DFT results

CuHPO4 (02-21) surface (R-3, rhombohedral), terminated by O (out of CuO) over H, 3 O, P, Cu (out of CuO), O, O, HPO, CuO, Cu, HPO, O, 2 O, 2 O, O, HPO, Cu, CuO, HPO, O, O and CuO
functional: r²SCAN
m_loc of the uppermost Cu sites: 0.61 μ_B

α-Co (10-11) surface (P6_3/mmc, hexagonal), terminated by Co over Co
functional: r²SCAN
m_loc of the uppermost Co sites: 2.06 μ_B

NdNiB5O10 (10-2) surface (P2_1/c, monoclinic), terminated by O over Nd
functional: r²SCAN+U
remark: 4f moments left out
m_loc of the uppermost Ni sites: 1.69 μ_B

Mn2FeAl3 (100) surface (P4/mmm, tetragonal), terminated by half a plane of Mn2Fe over 3 Al
functional: r²SCAN
m_loc of the uppermost Mn sites: 3.89 μ_B
m_loc of the uppermost Fe sites: 2.87 μ_B

V5P3 (10-12) surface (P6_3/mcm, hexagonal), terminated by P over V
functional: r²SCAN
m_loc of the uppermost V sites: 0.04 μ_B

Mn5Ga2B2 (001) surface (Cmce, orthorhombic), terminated by half a plane of MnGa2 over B
functional: r²SCAN
m_loc of the uppermost Mn sites: 3.92 μ_B

CeMg (P4/mmm), (001) surface, ending in half a plane of Mg over Ce
functional: r²SCAN
m_loc of the uppermost Ce sites: 1.34 μ_B

UFe3B2 (0001) surface (P6/mmm, hexagonal), terminated by half a plane of Fe over UB2
functional: r²SCAN
m_loc of the uppermost U sites: 1.24 μ_B

Sr2CrNbO6 (111) surface (Fm-3m, cubic), terminated by half a plane of Cr over SrO3
functional: r²SCAN+U
m_loc of the uppermost Cr sites: 2.02 μ_B

Mn2Ge (11-20) surface (P6_3/mmc, hexagonal), terminated by Mn2Ge over Mn2Ge
functional: r²SCAN
m_loc of the uppermost Mn sites: 3.93 μ_B

NiWO4 (P2/c), (011) surface, ending in O over Ni
functional: r²SCAN+U
m_loc of the uppermost Ni sites: 1.63 μ_B

CoN (110) surface (F-43m, cubic), terminated by half a plane of CoN over CoN
functional: r²SCAN
m_loc of the uppermost Co sites: 0.67 μ_B

MnPt7 (110) surface (Fm-3m, cubic), terminated by half a plane of Pt over MnPt3
functional: r²SCAN
m_loc of the uppermost Mn sites: 4.26 μ_B

BaCaFeF7 (111) surface (P2/c, monoclinic), terminated by F over 3 F
functional: r²SCAN+U
m_loc of the uppermost Fe sites: 3.94 μ_B

ThCr2Si2-type LaCo2P2 (001) surface, terminated by half a plane of La over P
functional: r²SCAN
m_loc of the uppermost Co sites: 0.62 μ_B

CeMnSi2 (150) surface (Cmcm, orthorhombic), terminated by Mn over 2 Si
functional: r²SCAN
m_loc of the uppermost Mn sites: 3.83 μ_B
m_loc of the uppermost Ce sites: 0.96 μ_B

Ba3IrO6 (001) surface (C2/m, monoclinic), terminated by half a plane of Ba over O
functional: r²SCAN
m_loc of the uppermost Ir sites: 1.10 μ_B

Zr3Ga2 (P4/mbm), (201) surface, ending in Ga over Zr
functional: r²SCAN
m_loc of the uppermost Zr sites: 0.04 μ_B

Ca2MoO4 (010) surface (Pbca, orthorhombic), terminated by O over Ca
functional: r²SCAN+U
m_loc of the uppermost Mo sites: 0.89 μ_B

CuMg2O3 (20-1) surface (C2/m, monoclinic), terminated by O over Mg
functional: r²SCAN
m_loc of the uppermost Cu sites: 0.57 μ_B

Zr6MnTe2 (10-10) surface (P-62m, hexagonal), terminated by Zr over Te
functional: r²SCAN
m_loc of the uppermost Mn sites: 2.70 μ_B

HoFeO3 (121) surface (Pnma, orthorhombic), terminated by O over 2 O, O and O
functional: r²SCAN+U
remark: 4f moments left out
m_loc of the uppermost Fe sites: 3.75 μ_B

trirutile Cr2WO6 (100) surface, terminated by 3 O over Cr2W
functional: r²SCAN+U
m_loc of the uppermost Cr sites: 2.23 μ_B

L12 Mn3Ir (Pm-3m), (111) surface, ending in Mn3Ir over Mn3Ir
functional: r²SCAN
m_loc of the uppermost Mn sites: 3.95 μ_B